Computed values

Formula & Space group & System & Theory & Remark & Result \\
\hline
clean MgO(100) surface & - & one impact of a neutral 50 eV Ar atom, 0° incidence (along the surface normal), flight line 1.09 Å from O and 1.11 Å from Mg in the top plane, slab temperature 0 K, depth = distance below the highest host atom, negative if above & r²SCAN molecular dynamics & the total energy wasn't well conserved; one trajectory, not a mean & kinetic energy of the slab (at 274.3 fs) 12.55 eV; kinetic energy of the slab (at 358.3 fs) 12.98 eV \\
single Zr-for-Ir substitution 3.5 Å under the terminating Si plane of IrSi(011) & - & cell edges b₀ < a₀ < c₀ & RPBE on rescaled rev-vdW-DF2 geometries & the same calculation in rev-vdW-DF2 missed its lab check on pure metals; a whole plane shifted sideways, so it may depend on the slab's size & substitution energy (Zr taken from solid Zr, Ir returned to solid Ir) 0.18 eV \\
β-Si3N4 & P63/m, hexagonal & (P_Si + P_Si) complex, net magnetization 1 μB (q = -1), 0 μB (q = -2) & HISS & it has rearranged away from the named sites; one charge is never the lowest (negative U); this method missed its lab check & transition level above valence band (-1/-2) 4.88 eV; transition level below conduction band (-1/-2) 1.74 eV \\
initially bare Ge(100), with buckled dimers (p(2×2)), then modified (added Br: 1.6 per nm²) & - & recoil ejection of Br from the surface, kick along the outward normal to the Br atom, which has 1 Br-Ge bond to the surface and is outermost, 1.28 nm² cell at 0 K, one trajectory after a recoil of 3.845 eV & r²SCAN molecular dynamics & - & greatest force pulling the Br back 1.93 eV/Å; rise of the Br at the greatest force 0.51 Å; angle of its flight from the normal (as the Br comes clear) 18 degrees; kinetic energy of its lateral motion (as the Br comes clear) 0.05 eV; kinetic energy of the slab (as the Br comes clear) 0.15 eV; largest displacement in the slab (as the Br comes clear) 0.60 Å \\